Computed values

Na<sub>4</sub>SrP<sub>2</sub> in R-3m, rhombohedral was studied in PET-MAD-S 1.6 (machine-learned potential), where its modulus of rigidity (Hill average) equals 14.66 GPa, its VRH-averaged elastic modulus E equals 38.27 GPa, its elastic stiffness constant C<sub>11</sub> equals 63.90 GPa, its elastic stiffness constant C<sub>12</sub> equals 31.10 GPa, its elastic stiffness constant C<sub>13</sub> equals 14.95 GPa and its elastic stiffness constant C<sub>33</sub> equals 50.46 GPa.